CsYZnTe3 (Cmcm)
functional: DFT-r2SCAN
ρ_calc: 5.02 g/cm3
energy relative to competing phases: -22 meV atom⁻¹
cohesive energy: 3.50 eV/atom
lab value: density 5.229 g/cm³ (orthorhombic, 153 K, calculated from X-ray cell)

Mg2Al (P-62m)
functional: DFT-PBE
ρ_calc: 2.03 g/cm3
energy relative to competing phases: 17 meV atom⁻¹
cohesive energy: 2.14 eV/atom
electronic DOS g(E_F): 0.41 per eV per atom

Rb2SnI2Br4 (I4/m)
functional: r2SCAN+rVV10
ρ_calc: 4.40 g/cm3
energy relative to competing phases: 9 meV atom⁻¹
cohesive energy: 2.81 eV/atom

orthorhombic LaPS (Pnma, no. 62)
functional: r2SCAN+rVV10
ρ_calc: 4.93 g/cm3
cohesive energy: 5.48 eV/atom
electronic DOS g(E_F): 0.005 per eV per atom

rhombohedral ordered SnTe0.5Se0.5 (R3m, no. 160)
functional: r2SCAN+rVV10
ρ_calc: 5.92 g/cm3
cohesive energy: 3.34 eV/atom

cubic LaPt (Fm-3m, no. 225)
functional: DFT-PBE
ρ_calc: 10.14 g/cm3
energy relative to competing phases: 34 meV atom⁻¹
cohesive energy: 6.02 eV/atom
electronic DOS g(E_F): 0.55 per eV per atom

RbHgCl (P4/nmm)
functional: r2SCAN+rVV10
ρ_calc: 5.55 g/cm3
energy relative to competing phases: 109 meV atom⁻¹
cohesive energy: 2.37 eV/atom
electronic DOS g(E_F): 0.07 per eV per atom

trigonal YbAl2C2 (P-3m1, no. 164)
functional: DFT-r2SCAN
ρ_calc: 6.64 g/cm3
energy relative to competing phases: -50 meV atom⁻¹
cohesive energy: 5.32 eV/atom
electronic DOS g(E_F): 0.57 per eV per atom

tetragonal ZnMoO4 (I41md, no. 109)
functional: DFT-r2SCAN
ρ_calc: 5.62 g/cm3
cohesive energy: 4.96 eV/atom
lab value: ZnMoO4 (P-1): density 4.34 g/cm³

tetragonal LaRe4Ge2 (I41/amd, no. 141)
functional: DFT-r2SCAN
ρ_calc: 13.39 g/cm3
energy relative to competing phases: -4 meV atom⁻¹
electronic DOS g(E_F): 0.36 per eV per atom

orthorhombic BaBe2S3 (Cmcm, no. 63)
functional: DFT-r2SCAN
ρ_calc: 3.46 g/cm3
cohesive energy: 4.69 eV/atom

tetragonal YZr2H3 (P4/nmm, no. 129)
functional: DFT-r2SCAN
ρ_calc: 5.41 g/cm3
energy relative to competing phases: 84 meV atom⁻¹
cohesive energy: 4.23 eV/atom
electronic DOS g(E_F): 0.60 per eV per atom